Mn$_{4}$Co$_{4}$CN (P4/mmm) was studied in DFT (r2SCAN), where its density of states at the Fermi level equals 0.716 states/eV per atom, its degree of spin polarisation around E$_{F}$ equals 13.39 % and its maximum local spin moment equals 2.665 Bohr magnetons.
Within DFT (r2SCAN), Ta$_{2}$VC$_{3}$ (P$\bar{3}$m1) (remark: doubtful) is found to have a density of states at the Fermi level of 0.375 states/eV per atom.
TaV$_{2}$ (Fd$\bar{3}$m) (same cell size and shape as ZrV$_{2}$) was studied in DFT-PBE, where its density of states at the Fermi level equals 2.018 states/eV per atom.
Within DFT-PBEsol, Ni$_{6}$BSn$_{2}$ (P$\bar{6}$2m) is found to have a density of states at the Fermi level of 0.514 states/eV per atom.
Within DFT-PBEsol, AgIn$_{2}$N (P4/mmm) is found to have a density of states at the Fermi level of 0.380 states/eV per atom and an average electron speed at the Fermi level of 3.821 10⁵ m/s.
Within DFT (r2SCAN), Sn2CGe (P-4m2) (at 3 GPa) is found to have a density of states at the Fermi level of 0.087 states/eV per atom.
Within DFT (r2SCAN), CoIr$_{3}$Sn$_{4}$ (R3) is found to have a density of states at the Fermi level of 0.184 states/eV per atom.
Within rev-vdW-DF2, SnCuO$_{2}$ (P4mm) (remark: doubtful) is found to have a density of states at the Fermi level of 0.424 states/eV per atom and an average electron speed at the Fermi level of 3.379 10⁵ m/s.
Within DFT-PBEsol, Zr2SiGe (Pmmm) is found to have a density of states at the Fermi level of 0.406 states/eV per atom.
Within DFT-PBEsol, YAg$_{5}$ (P6/mmm) is found to have a density of states at the Fermi level of 0.496 states/eV per atom.
CoPd$_{2}$Si$_{6}$ (Immm) (same cell size and shape as CoNi$_{2}$Si$_{6}$) was studied in LAK, where its density of states at the Fermi level equals 0.125 states/eV per atom.
Within DFT-PBE, CuZnAlAs$_{2}$ (Pmmm) (remark: doubtful) is found to have a density of states at the Fermi level of 0.478 states/eV per atom.